Calculated properties

- ScPd6Au5 in Immm: r2SCAN Vzz at the Sc nucleus 0.45 ×10²¹ V/m², Sc-site field-gradient asymmetry parameter 0.87, Sc quadrupolar coupling magnitude 2.42 MHz, highest NQR transition frequency for Sc 0.476 MHz